Simulation summary

| formula | system | functional | remark | bond distance of the new Cl–Al bond in the final state [angstrom] |
|---|---|---|---|---|
| am-Al2O3 with 7.2 F per nm² of surface | ligand transfer F* + GaCl3 → Cl* + GaFCl2, which hands Cl to a top Al atom (originally bonded to 2 O and 2 F), simulation cell with a 1.11 nm² cross-section parallel to the surface | r2SCAN+rVV10 | one patch of a glass that a learned potential made; the surface is metastable, as it has a lower form | 2.08 |